First-principles data

## cubic LaAlO3 (space group Pm-3m), +2% biaxial strain in the (001) plane
r²SCAN results
E(ε) − E(0): 9.828 meV atom⁻¹
mean in-plane normal stress in the tension-positive convention: 7.279 GPa